According to HSE06@PBE, ordered In$_{0.5}$Al$_{0.25}$Ga$_{0.25}$N (Pm) has a calculated energy band gap of 1.62 eV. According to HSE06@PBE, a (11$\bar{2}$0)-oriented film of lithium thioindate (about 8 Å thick (on the ordered crystal's own axes), with Se for the outermost S) has a calculated energy band gap of 3.33 eV. According to DFT-PBEsol, the (001) surface of monoclinic cobalt diarsenide (5.3 Å film) has a calculated energy band gap of 0.00 eV. Experimentally, bulk CoAs2 (P21/c) has a band gap of 0.35 eV (thermal gap, approximate). At the revTPSS level, the (010) surface of ordered Sc$_{0.5}$Ga$_{0.5}$N (Pmmn) (6.7 Å film) shows a calculated energy band gap of 1.66 eV. According to DFT-PBEsol, the (001) surface of CoNiGeSi (P2$_1$/m) (11.7 Å film) has a calculated energy band gap of 0.00 eV. According to DFT-PBE, a (110)-oriented film of CoFe (about 10 Å thick, with Ag for the outermost Fe) has a calculated energy band gap of 0.00 eV. According to DFT-HSE06, the (010) surface of ordered Cd$_{0.5}$Zn$_{0.5}$O (Cm) (5.1 Å film) has a calculated energy band gap of 2.41 eV. According to DFT (LDA), a sheet of Ti2CO2 (I-4m2) (3 layers) has a calculated energy band gap of 0.82 eV. According to DFT-HSE06, GeSb$_2$Se$_4$ (R3m) has a calculated energy band gap of 0.43 eV. According to DFT-HSE06, a (001)-oriented film of potassium chloride (about 12 Å thick, with Au for the outermost K) has a calculated energy band gap of 2.05 eV. According to DFT-PBE, the (11$\bar{2}$0) surface of GaAl$_2$Sb$_3$ (P3m1) (8.8 Å film) has a calculated energy band gap of 0.75 eV. At the WC level, the (11$\bar{2}$0) surface of IrCu (P$\bar{6}$m2) (6.6 Å film) shows a calculated energy band gap of 0.00 eV.